{"compound": "AgCu2SbSe4", "space_group": "I-42m, No. 121", "method": "r²SCAN", "ΔEf [eV atom⁻¹]": -0.2}
{"compound": "MnFePtNi", "space_group": "P4mm, No. 99", "method": "WC", "remark": "not the ground state; doubtful: it includes the strain energy of another functional's geometry", "ΔEf [eV atom⁻¹]": 0.0}
{"compound": "ordered LiGaS1.5Te0.5", "space_group": "C2, No. 5", "method": "r²SCAN", "ΔEf [eV atom⁻¹]": -1.1}
{"compound": "niobium dioxide (NbO2)", "space_group": "C2/m, No. 12", "observed": "NbO2 (I): formation enthalpy -794.96 kJ/mol (single crystal, 298.15 K, oxygen bomb calorimetry)", "method": "HSE06", "ΔEf [eV atom⁻¹]": -2.6}
{"compound": "ordered FeCoSi0.25Ge0.75", "space_group": "Cm, No. 8", "method": "r²SCAN", "remark": "doubtful", "ΔEf [eV atom⁻¹]": -0.1}
{"compound": "Hf2TaCo9", "space_group": "R-3m, No. 166", "method": "PBEsol", "ΔEf [eV atom⁻¹]": -0.3}
{"compound": "LaYMn4Si4", "space_group": "P4/mmm, No. 123", "method": "PBE", "ΔEf [eV atom⁻¹]": -0.6}
{"compound": "Na9AsTe3", "space_group": "Pm-3m", "method": "PET-OMat-S (machine-learned potential)", "ΔEf [eV atom⁻¹]": -0.8}
{"compound": "Ni3Cu7", "space_group": "Cm, No. 8", "method": "HSE06", "remark": "doubtful: it includes the strain energy of another functional's geometry", "ΔEf [eV atom⁻¹]": 0.1}
{"compound": "LaNiRhSn2", "space_group": "P4/nmm, No. 129", "method": "PBEsol", "ΔEf [eV atom⁻¹]": -0.7}
{"compound": "Fe3Co3Pt2", "space_group": "Pmm2", "method": "PBEsol", "ΔEf [eV atom⁻¹]": -0.1}
{"compound": "TmAgTe2", "space_group": "R-3m, No. 166", "method": "PBEsol", "ΔEf [eV atom⁻¹]": -0.7}
{"compound": "Ca2LaRuO6", "space_group": "P-1", "method": "vdW-DF-cx", "remark": "doubtful: it includes the strain energy of another functional's geometry", "ΔEf [eV atom⁻¹]": -2.7}
{"compound": "Zr4NbC5", "space_group": "I4/m, No. 87", "method": "r2SCAN+SOC", "remark": "doubtful: it includes the strain energy of another functional's geometry", "ΔEf [eV atom⁻¹]": -1.0}
{"compound": "Zn6SSe2Te3", "space_group": "Pm, No. 6", "method": "LDA", "remark": "doubtful: it includes the strain energy of another functional's geometry", "ΔEf [eV atom⁻¹]": -0.6}
{"compound": "Ba4RuAu", "space_group": "C2/m", "method": "MACE-MPA-0 (machine-learned potential)", "ΔEf [eV atom⁻¹]": -0.1}